DFT results

Calculations on the AuAgLi2 (110) surface in No. 225 with GGA-PBEsol yield a surface energy σ of 0.80 J m-2.

With r²SCAN, we obtain for YOF in No. 81 a bulk modulus K of 121 GPa.

With Boltzmann equation in r2SCAN, we obtain for Co3RhO6 in R3 (temperature: 300, grain: 20) an orientation-averaged phonon thermal conductivity at 300 K from r²SCAN Boltzmann transport calculations of 59.62 W/mK, a worst-direction phonon thermal conductivity kph at 300 K (Boltzmann transport, r2SCAN) of 58.17 W/mK, a ratio of κL in the most conductive direction to that in the least conductive at 300 K (Boltzmann transport, r²SCAN) of 1.07, an average frequency-normalised phonon linewidth at 300 K (Boltzmann transport, r2SCAN) of 0.35 %, a proportion of κL due to wave-like phonon tunnelling at 300 K (Boltzmann equation, r2SCAN) of 0.19 % and a r2SCAN orientationally averaged lattice thermal conductivity κ_lat for 20 nm grains at 300 K of 10.4 W/mK.

Calculations on AlNi3Hf3GeAs in No. 20 with r²SCAN yield a crystal density of 9.85 g/cc and a crystal binding energy relative to isolated atoms of 5.59 eV per atom.

Calculations on the VNbNiO6 (100) surface in No. 12 with r²SCAN yield a surface energy σ of 0.72 J m-2.

Calculations on InTe in No. 58 with r²SCAN yield a crystal density of 6.05 g/cc and an E_hull (compound itself excluded from the hull) of 68 meV per atom. In experiments on InTe (tetragonal, I4/mcm), the density is 6.29 g/cm³.

Calculations on Pt3CaS4 in No. 223 with r²SCAN yield a magnetization M of 0.00 μB/atom.

Calculations on the (100) surface of Tl2AgAuGe2Te6 in C2/c with r²SCAN yield a surface energy σ of 0.14 J m-2.